{"compound": "Sc3GaN4", "space_group": "I4/mmm", "system": "at 5 GPa", "method": "hybrid DFT (HSE06)", "calculated band gap [eV]": 1.60}
{"compound": "AlLaSSe", "space_group": "Pm, #6", "system": "-0.8% biaxial strain in the (001) plane", "method": "HISS", "calculated band gap [eV]": 0.87}
{"compound": "TiPtCu", "space_group": "P4/nmm", "method": "PET-MAD-S 1.6 (machine-learned potential)", "G_VRH [GPa]": 42.50, "VRH-averaged elastic modulus E [GPa]": 116.3, "elastic constant C11 [GPa]": 163.6, "elastic constant C12 [GPa]": 152.5, "elastic constant C13 [GPa]": 111.2, "elastic constant C33 [GPa]": 256.4}
{"compound": "SrAg2GeS4", "space_group": "I222", "method": "DFT (r2SCAN)", "directionally averaged hole effective mass (harmonic mean) [m₀]": 0.437}
{"compound": "As2Ge2NbZr", "space_group": "P4mm, #99", "system": "on the lattice of HfZrGe2As2", "method": "DFT-PBEsol", "remark": "without LO-TO splitting", "maximum zone-center phonon frequency (no LO-TO splitting) [cm-1]": 245}
{"compound": "AuCa2Pt3", "space_group": "R-3m, #166", "method": "DFT-PBEsol", "incompressibility [GPa]": 137}
{"compound": "Ga3Li3PdPt2Zr3", "space_group": "Imm2, #44", "method": "evGW0@r2SCAN", "calculated band gap [eV]": 1.55}
{"compound": "Au2BiIn2Sb", "space_group": "P-4m2, #115", "system": "+3% biaxial strain in the (001) plane, other dimensions held", "method": "SCAN+rVV10", "density of states within about 0.2 eV of the Fermi energy [states/eV per atom]": 0.337, "strain-induced change in total energy [meV per atom]": 22.07, "average of the two in-plane principal stresses (tension taken as positive) [GPa]": 4.481}
{"compound": "alpha-SrSiO3", "space_group": "C2/c", "system": "+2.4% biaxial strain in the (001) plane", "method": "DD-r2SCANH", "calculated minimum direct energy gap [eV]": 8.559}
{"compound": "ordered WSi0.5Ge0.5", "space_group": "Cmmm, #65", "method": "DFT (LDA)", "remark": "doubtful: it includes the strain energy of another functional's geometry", "ΔHf [eV atom⁻¹]": 0.28}
{"compound": "ordered Sn0.6Ge0.4Se2", "space_group": "P-3m1, #164", "method": "r2SCAN+rVV10", "remark": "doubtful: it relaxed to a cell whose proportions differ from the given one's by over 8%", "ΔHf [eV atom⁻¹]": -0.32}
{"compound": "FeW3", "space_group": "R-3m, #166", "method": "EAM (force field)", "G_VRH [GPa]": 126.7, "VRH-averaged elastic modulus E [GPa]": 326.0, "Poisson's ratio (Voigt–Reuss–Hill average)": 0.287, "longitudinal sound velocity vl (polycrystalline) [km/s]": 5.002, "shear sound speed (polycrystalline) [km/s]": 2.734, "Debye temperature from elastic constants [K]": 369.0}